Simulation summary

With r2SCAN, we obtain for wurtzite GaAs (under biaxial strain of -2.4% in the (0001) plane) a wavenumber of the lowest-lying optical phonon at the Brillouin zone centre (negative if imaginary) of 60.07 cm^-1.